silicon carbide (SiC), interstitial Ti diffusion, 4H, charge state +2, unpaired electrons: 2 | RPA+ on HSE06's orbitals (remark: this method missed its lab check) | migration barrier in the (0 0 1) plane 3.27 eV